Simulation summary

HSE06 run on cubic GaP, Ga-site Pt (PtGa), using elemental reference phases for the atomic chemical potentials (remark: a hybrid suits this metal reservoir poorly; not checked against measurements) finished: energy of formation for net charge -3 with the electron chemical potential at the VBM = 6.42 eV
r2SCAN with HSE06 band edges + a polaron self-interaction correction run on rhombohedral perovskite LaAlO3, Al-site Gd (GdAl), under the most favourable growth conditions for the dopant, Δμ_Gd = -0.93 eV and Δμ_Al = -0.43 eV relative to the elemental phases (remark: not converged with the cell's size; the guest's 4f shell is frozen; not checked against measurements) finished: energy of formation for net charge +1 with the electron chemical potential at the VBM = 2.76 eV
r2SCAN+rVV10 with HSE06 band edges run on Bi3SbTe6 (space group R-3m, #166), Cu interstitial defect (Cu_i), chemically ordered alloy, growth conditions giving the lowest formation energy, Δμ(Cu) = 0 eV with respect to elemental Cu (remark: a lower state may be missing; not checked against measurements) finished: energy of formation for net charge +1 with the electron chemical potential at the VBM = 0.17 eV, energy of formation for net charge -1 with the electron chemical potential at the VBM = 1.66 eV, defect formation energy with E_F halfway between the VBM and CBM = 0.52 eV
r2SCAN with HSE06 band edges run on PbZrO3 (space group Pbam), Co on Zr's site, in the growth that favours it most, with chemical potentials relative to the elements of -1.77 eV for Co and -9.04 eV for Zr (remark: not checked against measurements) finished: energy of formation for net charge +6 with the electron chemical potential at the VBM = -1.16 eV, energy of formation for net charge +5 with the electron chemical potential at the VBM = -0.60 eV, energy of formation for net charge +4 with the electron chemical potential at the VBM = 0.09 eV, energy of formation for net charge +3 with the electron chemical potential at the VBM = 0.54 eV, energy of formation for net charge +1 with the electron chemical potential at the VBM = 1.24 eV, energy of formation for net charge 0 with the electron chemical potential at the VBM = 1.86 eV